MgZn3O4 (P3m1), -0.5% biaxial strain in the (0001) plane
functional: DFT (PBEsol)
V/N: 11.8 Å^3/atom

Hf1 N4 Si2 (Pm, No. 6), at p = 10 GPa
functional: PET-OMat-S (machine-learned potential)
V/N: 11.5 Å^3/atom